carbon interfacial diffusion at the coincidence-lattice interface of Cu(111) against Ti(0001), 4:3 lattice match, 30° rotation, strains of -0.6% and -0.6% in Ti by DFT (r2SCAN) (remark: this method missed its lab check; an idealized interface) => energy of C in the substitutional position above its ground-state configuration there 0.72 eV
C diffusion along the (11-22)[1-100] symmetric tilt grain boundary in hcp Ru by DFT (r2SCAN) (remark: this method missed its lab check) => energy of C in the substitutional position above its ground-state configuration there 2.09 eV, energy penalty for interstitial occupancy by C relative to its most stable state there 0.00 eV
diffusion of C along the Mo(110)–TaN(0001) coincidence boundary, with Ta-terminated WC-type TaN, 15:14 heterointerface supercell, azimuthal angle 0.4°, misfit strain of 1.4% and -0.7% accommodated in TaN by RPBE (remark: the same calculation in r2SCAN missed its lab check; an idealized interface) => energy of C in the substitutional position above its ground-state configuration there 2.88 eV, energy penalty for interstitial occupancy by C relative to its most stable state there 0.00 eV